Simulation summary

1. Sc<sub>4</sub>IrPd<sub>3</sub> (P4/mmm, tetragonal): DFT-r2SCAN magnetization 0.005 T, spin polarization at the Fermi level 7 %
2. Ta<sub>3</sub>V<sub>8</sub>W (P3m1, trigonal): DFT-r2SCAN orbital-resolved DOS at E<sub>F</sub> for Ta 5d (eV⁻¹ per Ta atom) 0.20, orbital-resolved DOS at E<sub>F</sub> for V 3d (eV⁻¹ per V atom) 0.57, orbital-resolved DOS at E<sub>F</sub> for W 5d (eV⁻¹ per W atom) 0.20
3. silver orthosilicate (P4<sub>2</sub>/n, tetragonal): DFT-r2SCAN formation enthalpy -1.11 eV per atom
4. RbPuBr5 (C2/c): DFT-HSE06 calculated direct band gap 1.96 eV
5. Hf<sub>2</sub>Ni<sub>4</sub>GaAl (P-3m1, trigonal): DFT-r2SCAN orbital-resolved DOS at E<sub>F</sub> for Hf 5d (eV⁻¹ per Hf atom) 0.71, orbital-resolved DOS at E<sub>F</sub> for Ni 3d (eV⁻¹ per Ni atom) 0.36, orbital-resolved DOS at E<sub>F</sub> for Ga 4s (eV⁻¹ per Ga atom) 0.022, orbital-resolved DOS at E<sub>F</sub> for Ga 4p (eV⁻¹ per Ga atom) 0.55, orbital-resolved DOS at E<sub>F</sub> for Al 3p (eV⁻¹ per Al atom) 0.59
6. K6BrF5 (C2/m): DFT-r2SCAN calculated VBM–CBM gap 5.75 eV
7. Sr<sub>3</sub>Ga<sub>4</sub>Ge<sub>4</sub> (C2/m, monoclinic): DFT-r2SCAN compression modulus 52 GPa
8. C<sub>22</sub>H<sub>10</sub>Cl<sub>2</sub>F<sub>2</sub>O<sub>4</sub> (P2<sub>1</sub>/c, monoclinic): r2SCAN+rVV10 distance between the nearest carbon and hydrogen atoms 1.08 Å, distance between the nearest carbon and oxygen atoms 1.20 Å, distance between the nearest carbon and fluorine atoms 1.34 Å, minimum C–C interatomic distance 1.38 Å, distance between the nearest carbon and chlorine atoms 1.84 Å
9. Ca2Al3Ge (R-3m): DFT-r2SCAN C<sub>abs</sub>/V of a small sphere in water (400–700 nm) 15 μm²/μm³, C<sub>abs</sub>/V of a small sphere in water (700–1350 nm) 4.2 μm²/μm³
10. ordered W<sub>0.5</sub>Mo<sub>0.5</sub> (P-1, triclinic): DFT-r2SCAN Drude plasma frequency 7.20 eV, RMS Fermi velocity 8.27 ×10⁵ m/s, ρλ 8.28 ×10⁻¹⁶ Ω m², plasma frequency along the direction where it is lowest 7.07 eV, maximum plasma energy ħω_p 7.31 eV, resistivity × MFP along the best axis 7.99 ×10⁻¹⁶ Ω m²
11. NiFe<sub>2</sub>I<sub>8</sub> (C2/m, monoclinic): r2SCAN+U+rVV10 Ni 3d electron count per atom (filled states) 8.5, Ni 3d-band center vs. VBM (occupied states) -3.78 eV, Fe 3d electron count per atom (filled states) 6.1, Fe 3d-band center vs. VBM (occupied states) -5.46 eV, I 5p electron count per atom (filled states) 5.4, I 5p-band center vs. VBM (occupied states) -1.62 eV
12. Y<sub>4</sub>GeAs<sub>2</sub>S (P2/m, monoclinic): DFT-r2SCAN worst-axis ρ<sub>0λ</sub> 89.0 ×10⁻¹⁶ Ω m²